Computed values

We ran r²SCAN on a substitutional N impurity at the C site neighboring a substitutional Cl impurity at the C site in 4H-carborundum (lowest formation energy configuration for each q) (remark: not checked against measurements) and found that its relaxation volume ΔV_rel of the 0 charge state is 13.6 Å3, its biaxial strain coefficient of the formation energy, (001) plane, tensile strain positive, charge state q = 0 is -380 meV/%, its lowest slope of formation energy vs. tensile strain among defect orientations, uniaxial stress along [100], charge 0 is -260 meV/% and its strain derivative of the defect formation energy for uniaxial stress along [100] (tensile strain positive), charge state 0, maximum over defect orientations is -87 meV/%.
When the aqueous cleavage of the Si-O bond of SiF3-OSi(OH)3 (a cluster model of SiO2) by OH⁻ (6 further explicit waters, etchant at 1 mol/L, associative path) is calculated with PBE0-D3(BJ)/SMD//B3LYP-D4 (remark: this method missed its lab check), the ΔG of the reactant complex vs. separated reactants (25 °C) is -29.5 kJ/mol, the Gibbs free energy of the first transition state (Si-O bond formation) relative to the separated reactants at 25 °C is -26.5 kJ/mol, the relative free energy ΔG of the adduct IM1 at 25 °C (separated reactants taken as zero) is -41.8 kJ/mol, the Gibbs energy ΔG at 25 °C of transition state 2 (2 hydrogen transfers) referenced to infinitely separated reactants is -42.0 kJ/mol, the Gibbs energy ΔG of the 2nd intermediate (addition complex) relative to the infinitely separated reactants at 25 °C is -85.7 kJ/mol and the G(TS3, Si-O forming) − G(separated reactants) at 25 °C is -51.8 kJ/mol.
We ran RPBE on r2SCAN+rVV10 geometries on a shorted capacitor of polar (Pca21) ZrO2 (001) between W(110) electrodes (8 cation planes thick, bcc W strained to fit the film, abrupt single-domain model, polarization counted from cubic fluorite, with 1/2 H added for each outermost cation at its top interface) (remark: not checked against measurements) and found that its polarisation-induced change in mean electron barrier Δφn (both interfaces, up state minus down state) is -0.08 eV and its areal energy difference ΔE/A (polarised up minus polarised down) is -0.10 J/m2.
We ran r²SCAN on pristine bcc Mo ((332) planes pulled apart along their normal at 0 K, in-plane lattice constrained, no shear, smallest repeat cell with slip ruled out, positive for tension) and found that its normal stress at 34.5% elongation is 45.8 GPa, its normal stress at 35.25% elongation is 45.7 GPa, its normal stress at 36% elongation is 45.7 GPa, its normal stress at 39% elongation is 45.2 GPa and its normal stress at 42% elongation is 44.6 GPa.
When MoO2Cl2 on clean ZrN(100) (non-dissociative adsorption, θ = 0.73 nm⁻²) is calculated with r2SCAN+rVV10, the deformation energy of the surface is 1.53 eV, the molecular deformation energy on adsorption is 5.90 eV, the E_int between the deformed adsorbate and surface is -14.08 eV, the non-local dispersion part of the adsorption energy is -0.54 eV, the adsorption-induced change in zero-point energy is 0.01 eV and the highest harmonic wavenumber of the adsorbate is 693 cm^-1.
When a free-standing (001) slab of polar orthorhombic (Pca21) Hf0.5Zr0.5O2 with 6 cation layers (polar axis c, Hf and Zr in alternate planes, 1×2 cell, with 2 × (OH⁻ added on the positive face and H⁺ added on the negative face), doped with 1 N for O and 1 F for O per 53 Å² cell, dopants in the outermost cation layer at the polarization's positive face) is calculated with r2SCAN on r2SCAN+rVV10 geometries (remark: the same calculation in r2SCAN+rVV10 missed its lab check; includes a lasting rearrangement of the host), the segregation energy relative to the middle of the film (negative if favorable) is -1.605 eV per N.
When an O-on-N antisite neighboring a substitutional Al impurity at the Si site in disilicon dinitride oxide (Si2N2O) in Cmc21 (charge +1, spin 1/2, about C1 symmetry, nucleus: Al with 2 O at 1.67 to 1.85 Å and 2 N at 1.78 to 1.90 Å, part of the defect, 1.9 Å from the atom with the most spin) is calculated with r2SCAN on HSE06 geometries (remark: the isotropic part lacks core polarization), the isotropic component of the aluminum-27 hyperfine interaction is -23.7 MHz and the b(²⁷Al) = (A∥ − A_iso)/2 is 0.50 MHz.
When an As-vacancy defect near the interface of pseudomorphically strained In0.5Al0.5As on In0.5Ga0.5As(001) (8.1 Å into In0.5Al0.5As from interface no. 2, site having 2 Al and 2 In atoms as bonding partners) is calculated with r²SCAN (remark: one site in one model; one charge is only metastable; the defect moves or rebonds away from this site; includes a wider rearrangement of the stack; not converged with the cell's size; the same calculation in HSE06 missed its lab check), the Fermi level position above the In0.5Ga0.5As VBM where the stable charge state changes between -2 and -3 is 0.88 eV.